DFT results

Compound; Symmetry; Method; Elastic Debye temperature θD [K]
Cu2IrZn; P4/mmm; PBEsol; 349.0